Compound; Symmetry; Case; Method; Remark; Carbon-13 contact hyperfine coupling [MHz]; ¹³C anisotropic hyperfine parameter b (A∥ = a + 2b) [MHz]; Voronoi atomic spin population ρ [electrons]
4H-SiC; P63mc; B-F pair (B_C–F_C), 4H polytype, charge +1, spin 1/2, on the quasi-cubic site of C and the quasi-cubic site of C, about C1 symmetry, nucleus: C with 4 Si at 1.84 to 1.89 Å, 1.84 Å from the atom with the most spin; PBEsol on HSE06 geometries; this charge is never the stable one; 4.64; 3.03; 0.033